| Formula | Symmetry | System | Method | Remark | Result |
|---|---|---|---|---|---|
| Y₅In₃ | C2/c, #15 | Hf substituting for Y (Hf(Y)) (6-fold site), sublattice concentration 1/20 | DFT-PBEsol | doubtful: the average over energy may be far from the value at the Fermi level itself, and can even change the other way | density of states within about 0.4 eV of the Fermi level 0.983 states/eV per atom |
| TaNbMoRh | F4̄3m, #216 | Au substituting for Rh (Au(Rh)), sublattice concentration 1/8 | HSE12s | - | density of states within about 0.4 eV of the Fermi level 0.701 states/eV per atom |
| orthorhombic ruthenium diboride | - | Mg substituting for Ru (Mg(Ru)), sublattice concentration 1/8 | DFT-r2SCAN | - | density of states within about 0.4 eV of the Fermi level 0.240 states/eV per atom |
| Ta₂AlRh₅ | P4/mmm, #123 | well-separated dopants | DFT-r2SCAN | - | density of states within about 0.4 eV of the Fermi level 0.331 states/eV per atom; interaction energy of the pair (negative for attraction) 0.794 eV |
| TiNbWAl9 | Cm | - | TM | - | density of states within about 0.4 eV of the Fermi level 0.262 states/eV per atom |
| Au₃CuSn₄ | P3̄m1, #164 | In substituting for Sn (In(Sn)) (site 1 of 4), sublattice concentration 1/24 | DFT-r2SCAN | - | density of states within about 0.4 eV of the Fermi level 0.335 states/eV per atom |
| Fe₃Co | Cmmm, #65 | neutral vacant Fe site (Va(Fe)) (site 1 of 3), simulation box of 32 atoms | DFT-r2SCAN | - | density of states within about 0.4 eV of the Fermi level 0.481 states/eV per atom; spin polarisation near the Fermi level -46.92 %; net spin moment of the cell 76.33 μB; largest spin moment on one atom 2.912 μB |
| Ta₂Pt₉Al | P4/mmm, #123 | Nb substituting for Ta (Nb(Ta)), sublattice concentration 1/4 | DFT-r2SCAN | - | density of states within about 0.4 eV of the Fermi level 0.604 states/eV per atom |